Computed values

Calculations on the (110) Y2PdGa surface (space group P4/mmm) (thickness t = 7.4 Å) with r²SCAN+SOC yield a surface energy γ of 1.16 J m⁻².
With PBEsol, we obtain for Zr substituting for La in La2HfO5 (space group Cmcm) (1 in 8) a total spin magnetic moment of the cell of 0.946 Bohr magnetons and a largest atomic spin magnetic moment of 0.036 Bohr magnetons.